{"formula": "ZrSnS3Te", "sg": "P1, triclinic", "case": "periodic 1/1 multilayer", "xc": "DFT-PBEsol", "calculated E_gap [eV]": 0.72}